DFT results

formula, system, theory, remark, result
"In-Ga-Zn oxide (amorphous, 2:1:1 metal atomic ratio)", "Zn atom (bonded to 3 O at 1.83 to 1.92 Å), non-defective cell, melt-quench realization 1", LAK on r2SCAN geometries, such values missed their lab check; a learned potential made the glass, ⁶⁷Zn NMR quadrupolar coupling parameter C_Q 57.8 MHz
amorphous In-Zn oxide (In:Zn = 1:3), "Zn atom (bonded to 4 O; 3.74 Å from the defect) at an O vacancy holding one H (charge -1; as H on metal; the missing O was bonded to 1 In and 3 Zn; nearest metals Zn at 1.5 Å, Zn at 1.8 Å, In at 2.0 Å, Zn at 2.5 Å and Zn at 3.1 Å)", DFT (r2SCAN), "such values missed their lab check; a learned potential made the glass; it may ionize in a larger cell; metals trap two of the electrons, and in HSE06 such forms are almost never as stable as charge +1", ⁶⁷Zn NMR quadrupolar coupling parameter C_Q -22.2 MHz; ηQ 0.78
"In-Ga-Zn oxide (amorphous, 5:1:6 metal atomic ratio)", "Zn atom (bonded to 4 O; 3.35 Å from the defect) at an O vacancy holding one H (charge +1; as H on metal; the missing O was bonded to 1 In, 1 Ga and 1 Zn; nearest metals Zn at 1.8 Å, Ga at 2.0 Å, In at 2.7 Å, Zn at 3.3 Å and Zn at 3.4 Å)", DFT (r2SCAN), such values missed their lab check; a learned potential made the glass, ⁶⁷Zn NMR quadrupolar coupling parameter C_Q 23.0 MHz; ηQ 0.50
"In-Ga-Zn oxide (amorphous, 4:2:3 metal atomic ratio)", "Zn atom (bonded to 4 O; 3.42 Å from the defect) at interstitial H (charge -1; as a hydroxyl; nearest metals In at 2.4 Å, In at 2.5 Å, Ga at 2.9 Å, Ga at 2.9 Å and In at 3.1 Å)", DFT (r2SCAN), "such values missed their lab check; a learned potential made the glass; it may ionize in a larger cell; metals trap two of the electrons, and in HSE06 such forms are almost never as stable as charge +1; includes a lasting rearrangement of the glass; the sign means little, as η is near 1", ⁶⁷Zn NMR quadrupolar coupling parameter C_Q -25.8 MHz; ηQ 0.94